{"compound": "palladium bismuth antimonide (PdBiSb)", "space_group": "P-1, triclinic", "method": "AM05", "average volume per atom [Å3/atom]": 24.0}